formula & space group & method & remark & energy of mixing from Sr2ZnO3 and Sr2CdO3 in the Immm structure [meV/atom] \\
\hline
Sr$_4$ZnCdO$_6$ & C2/m, no. 12 & DFT-PBEsol & doubtful: the cell and its end members may not have kept one structure & -2.117 \\